Simulation summary

Crystal  Symmetry  System  Method  Result
V4Ir5Al  P4/mmm  -  r2SCAN meta-GGA  average Bader charge of V 1.23 e; average Bader charge of Ir -1.43 e; average Bader charge of Al 2.24 e
CuAu₂F₈  P-1  -  r²SCAN+U+rVV10  average atomic basin volume of copper from Bader analysis 9.2 Å³; average atomic basin volume of gold from Bader analysis 16.2 Å³; average atomic basin volume of fluorine from Bader analysis 12.9 Å³
MgPt₃  I4/mmm  -  r2SCAN meta-GGA  number of 5d electrons per platinum atom in filled states 9.1; band center ε_5d − E_F of occupied Pt states -3.35 eV
SrSn₂Cl₆·5H₂O  C2/c  119Sn Mössbauer effect  r²SCAN+rVV10  tin isomer shift referenced to SnO₂ or CaSnO₃ 3.98 mm/s; nuclear quadrupole splitting of Sn 0.84 mm/s; V_zz at the Sn nucleus -9.75 ×10²¹ V/m²; asymmetry parameter of the electric field gradient at Sn 0.46